Calculated properties

With WC, we obtain for Ir$_{3}$SnPb$_{2}$ (R32, no. 155) (remark: doubtful: it includes the strain energy of another functional's geometry) an energy of mixing from IrSn and IrPb in the P63/mmc structure of 2.181 meV/atom.